We ran HSE06-D3(BJ)//r²SCAN+rVV10 on the etch step H(g) → H (on the site's neighbour Si), with none of the surface's bonds parted (the first reaction of H• near the Ge-Si back bond of (*Ge)(*Si)GeH2; once the site has reacted with 1 H2) on H-terminated Si<sub>0.5</sub>Ge<sub>0.5</sub>(100)-(2×1) with one H per dimer atom (near the site: one Si that starts bonded to Si at 2.35, Si at 2.37, Si at 2.38 and Ge at 2.39 Å, 1.22 nm² cell) (remark: not checked against measurements; one random arrangement of the alloy) and found that its reaction energy from separated reactants to product is -0.61 eV.
We ran optB88-vdW//rev-vdW-DF2 on the reaction Zr(CH3CH(CH2)CH3)I3* → Zr(CH3C(CH2)CH3)I3* + H* on Al-terminated D023-ZrAl3(110) (remark: this method puts whole depositions too far uphill) and found that its ΔE<sub>rxn</sub> (species adsorbed separately) is 0.03 eV.
When the reaction H<sub>2</sub>* → 2 H* on Rh(211) precovered with 2.2 MeCp per nm² (surface cell area 1.78 nm²) is calculated with RPBE//rev-vdW-DF2 (remark: not checked against measurements; an adsorbed state may be short-lived; it may split as it lands), the ΔE<sub>rxn</sub> (species adsorbed separately) is -0.52 eV.
When the reaction Mo(CO)6 → Mo(CO)5* + CO* (dissociative adsorption) on adsorbate-free Ir(111) (1.02 nm² surface cell) is calculated with r²SCAN+rVV10 (remark: not checked against measurements), the best-site reaction energy, separated reactants to product (best of the sites found) is -3.93 eV.
When the reaction O-GaMe2* + glycol → O-GaMe(OCH2CH2OH)* + CH4 (co-reactant's ligand exchange; following O-H* + GaMe3 → O-GaMe2* + CH4; the grafted Ga is bonded to one O and one OH of the surface) on α-cristobalite SiO<sub>2</sub>(101) with a single-silanol density of 4.9 nm⁻² (1.63 nm² supercell) is calculated with HSE06-D3(BJ)//r²SCAN+rVV10 with a ωB97M-V cluster correction (remark: not checked against measurements), the reaction energy after byproduct desorption, relative to the separated reactants is -0.75 eV, the ΔE (separated reactants → adsorbed products, before desorption) is -1.01 eV and the volatile by-product desorption energy is 0.25 eV.
When the reaction Co(tmeda)Cl2* → Co(CH3N(CH3)CH2CHN(CH3)CH3)Cl2* + H* on Co/Si-terminated CoSi2(110) (tmeda: tetramethylethylenediamine) is calculated with optB88-vdW//rev-vdW-DF2 (remark: this method puts whole depositions too far uphill), the ΔE<sub>rxn</sub> (species adsorbed separately) is 0.12 eV.
We ran optB88-vdW//rev-vdW-DF2 on the surface reaction CH<sub>3</sub>C_ads → CH<sub>3</sub>_ads + C<sub>ads</sub> at the Al-terminated (100) surface of NiAl (remark: not checked against measurements) and found that its ΔE<sub>rxn</sub> (species adsorbed separately) is -0.65 eV.
We ran r²SCAN on r²SCAN+rVV10 geometries on the reaction In-O + H2 → In-H + H-O of one molecule with one In-O bond in InGaZnO<sub>4</sub> with an amorphous structure (for one 2.2 Å bond chosen for a low-energy transition state, attacked In bonded to 5 O, leaving O bonded to 2 Zn and 2 In at 103°, 104° and 105° to that bond) (remark: the same calculation in r2SCAN+rVV10 missed its lab check on reaction energies; a learned potential made the glass; other bonds change too; the search is unsure in glasses with a metal; reducing the cations instead may be far more favourable; includes a lasting rearrangement of the glass) and found that its E(product) − E(empty glass) − E(free molecule) is 0.00 eV.
We ran optB88-vdW//rev-vdW-DF2 on NiCl<sub>2</sub>(a) → NiCl(a) + Cl(a) on the Ni(111) facet (remark: this method puts whole depositions too far uphill) and found that its ΔE<sub>rxn</sub> (species adsorbed separately) is 0.14 eV.
We ran r²SCAN+rVV10//rev-vdW-DF2 on the reaction cyclo[C(CH3)(SiCl)CHCHCHCH]* → cyclo[C(CH3)(Si)CHCHCHCH]* + Cl* on Si-terminated HfSi(210) (axes b < c < a) (remark: not checked against measurements) and found that its ΔE<sub>rxn</sub> (species adsorbed separately) is 0.10 eV.
When the reaction N-Zr(NEtMe)3* + NH3 + NH3 → N-Zr(NH2)(NEtMe)2* + HNEtMe + NH3 (co-reactant's ligand exchange; following N-H* + Zr(NEtMe)4 → N-Zr(NEtMe)3* + HNEtMe; the grafted Zr is bonded to one NH and one NH2 of the surface) on β-Si<sub>3</sub>N<sub>4</sub>(0001) functionalized with 6.0 NH<sub>2</sub> and 6.0 NH per square nanometer (1.50 nm² supercell) is calculated with HSE06-D3(BJ)//r²SCAN+rVV10 with a ωB97M-V cluster correction (remark: not checked against measurements), the reaction energy after byproduct desorption, relative to the separated reactants is 0.12 eV, the ΔE (separated reactants → adsorbed products, before desorption) is -0.35 eV and the desorption energy for both volatile products is 0.47 eV.
We ran rev-vdW-DF2 on the dissociation of adsorbed CH<sub>3</sub>OH into adsorbed CH<sub>3</sub>O and H on C<sub>2</sub>H<sub>5</sub>-precovered Ru(0001) (5.9 C<sub>2</sub>H<sub>5</sub> per nm²) (surface cell area 1.02 nm²) (remark: not checked against measurements) and found that its ΔE<sub>rxn</sub> (species adsorbed separately) is -0.29 eV.
When the reaction cyclo[CH(SiI3)CHCHCHCH]* → (Cp)* + SiI3* on Ni/Si-terminated NiSi(010) (axes b < a < c) is calculated with rev-vdW-DF2 (remark: not checked against measurements; an adsorbate has partly split), the ΔE<sub>rxn</sub> (species adsorbed separately) is -1.15 eV.